Calculated properties

Formula; Symmetry; Case; Functional; Substitutional energy [eV]
Cu2Ga2SeTe3; #5; substitutional mercury on the gallium site, 1/8 substitution; SevenNet-0 (machine-learned potential); 0.69